Computed values

crystal; space group; functional; remark; CBM effective mass [m0]
SnSrTeO6; P312, #149; DFT (LDA); -; 0.41
AlCuI4; I-4, #82; DFT-r2SCAN; -; 0.43
Zn4SnTe2Se3; Cm, #8; DFT-PBEsol; -; 0.83
GaYOSe2; P4/nmm, #129; HISS+SOC; -; 1.06
Pb2BaS3; Immm, #71; DFT-r2SCAN; doubtful; 0.28
HfGeO4 (hafnium germanate); P-421m, #113; DFT-PBEsol; -; 0.41
C3BrN; P21/m, #11; r2SCAN+rVV10+SOC; -; 0.97
PtSn3O8; Immm, #71; DFT-r2SCAN; -; 0.34
CdSr2I6; C2/m, #12; DFT-HSE06; -; 0.40
CdI2Cl; C2; DFT-HSE06; doubtful; 1.33
Ca2Sb2O7 (calcium pyroantimonate); P-1, #2; DFT-PBEsol; -; 0.39
K3CsTe2; P-4m2, #115; DFT-PBEsol; -; 0.30
Ca2MgF6; P-31m, #162; rMS-RPBEl; -; 0.57
Al2NiS4; C2/m, #12; BEEF-vdW; -; 1.49
MgBaSrPAs; Cmc21, #36; r2SCAN+D3(BJ); -; 0.48
Ag4Ca2Ba2AsP3; Cm, #8; HISS+SOC; doubtful; 0.57
Li2NaAs; Fm-3m, #225; mBEEF; -; 0.31
Na7TaO6; R3; r2SCAN+D3(BJ); -; 0.46
Ca4N2HI; R-3m; DFT (LDA); -; 0.68
MgCdHgTe3; Imm2; DFT-r2SCAN; -; 0.10
ZnSr4O5; I4/mmm, #139; PBEsol+D3(BJ); -; 0.42
GaSeS; Pmna; TASK; -; 1.00
SnSr3Li4GeN6; Cm, #8; AM05; -; 0.28
Sn2ZnBeAs4; I-42m, #121; DFT-r2SCAN; -; 0.13